Simulation summary

TaPd2, (001) film, about 12 Å thick, with Pt for the outermost Pd / GGA-PBEsol / avg. NN distance r_NN 2.700 Å / distance between the outermost atomic planes 10.95 Å / nearest-neighbour separation between a substitutional atom and the host film 2.674 Å